DFT results

## LaPd2Al [R-3m]
PBEsol results
bulk modulus B$_{0}$: 93 GPa

## Y3ScCu4 [P4/mmm], on the lattice of Y3ScIr4
HSE06 results
computed bandgap: 0.0 eV

## hexagonal Ba$_{3}$MgO$_{4}$ [P6$_{3}$/mmc]
rigid-ion Morse (force field) results
cell volume per atom: 19 Å^3/atom

## cubic TiPdCoGa [F$\bar{4}$3m]
r²SCAN results
net magnetic moment μ: 0.5 μB per atom

## tetragonal LiAlS$_{2}$ [I$\bar{4}$2d]
PBEsol results
frequency of the lowest Γ-point optical mode (negative values denote imaginary frequencies): 126.2 1/cm
direction-averaged optical dielectric constant: 4.400
long-wavelength refractive index n$_{∞}$ averaged over polarisation directions: 2.098
extraordinary minus ordinary refractive index: 0.039

## Cu2InMnSe4 [I-42m]
PBEsol results
near-Fermi-level density of states (DOS, window half-width ≈ 0.2 eV): 0.308 states/eV per atom
electron spin polarization in an energy window around E$_{F}$: 99.19 %
G$_{Hill}$: 15.40 GPa
aggregate Young's modulus Y (VRH): 42.85 GPa
C$_{11}$: 76.52 GPa
C$_{12}$: 62.79 GPa

## hexagonal PtCu$_{3}$ [P6$_{3}$/mmc]
vdW-DF2 results
near-Fermi-level density of states (DOS, window half-width ≈ 0.2 eV): 0.362 states/eV per atom
ΔE relative to Pm$\bar{3}$m: 17.18 meV/atom

## orthorhombic In$_{2}$O$_{3}$ [Pbcn], uniaxial strain ε = +1.5% along [010]
sX-LDA results
computed bandgap: 2.2 eV
experiment: unstrained In2O3 (bixbyite, Ia-3): band gap 2.7 eV (indirect, from optical absorption, approximate)

## monoclinic Cu$_{5}$AgO$_{2}$ [Cm]
MACE-MPA-0 (machine-learned potential) results
Debye temperature from elastic constants: 240.8 K

## ilmenite-type CuVO$_{3}$ [R$\bar{3}$]
PBEsol results
formation energy: -1.8 eV atom⁻¹

## rhombohedral KB$_{2}$TaO$_{6}$ [R$\bar{3}$]
PBEsol results
frequency of the lowest Γ-point optical mode (negative values denote imaginary frequencies): 107.3 1/cm
direction-averaged optical dielectric constant: 3.389
long-wavelength refractive index n$_{∞}$ averaged over polarisation directions: 1.841
extraordinary minus ordinary refractive index: -0.302

## orthorhombic BaSrLa$_{2}$Au$_{8}$ [Immm]
HSE06 results
formation energy: -0.8 eV atom⁻¹

## monoclinic In$_{2}$Ga$_{2}$PSbAsN [Pm]
r2SCAN+SOC results
cell volume per atom: 23 Å^3/atom

## AgCuTl2S4 [I-42m]
PBEsol results
formation energy: -0.2 eV atom⁻¹

## tetragonal Pt$_{2}$CuAl [P4/mbm], in the unit cell of Pt$_{2}$PdAl
r2SCAN+SOC results
near-Fermi-level density of states (DOS, window half-width ≈ 0.4 eV): 0.387 states/eV per atom

## Sr2CuO3 [Immm], +1% uniaxial strain along [001]
PBEsol results
near-Fermi-level density of states (DOS, window half-width ≈ 0.2 eV): 0.118 states/eV per atom
strain energy: 0.793 meV/atom
σ (uniaxial, tension positive): 1.762 GPa